According to LAK ΔSCF on r2SCAN geometries, an In atom (with a share of the trapped electrons; neighbours O at 2.14, 2.16, 2.17 and 2.28 Å; nearest metal In at 2.95 Å; 1.53 Å from the defect) at an O vacancy with one H 3.4 Å away (charge -1; as H on metal; the missing O was bonded to 2 In, 1 Ga and 1 Zn; the metals nearest to the vacant site are In at 1.5 Å, In at 1.8 Å, In at 2.6 Å, In at 2.8 Å and Ga at 3.4 Å) in amorphous In-Ga-Zn oxide (In:Ga:Zn = 2:3:1) (remark: not checked against measurements; a learned potential made the glass; metals trap two of the electrons, and in HSE06 such forms are almost never as stable as charge +1; without the cell's charged background, about 0.2 eV higher per unit of positive charge) has a core-level In 3d binding-energy shift (relative to its element's mean in the defect-free film) of -0.30 eV.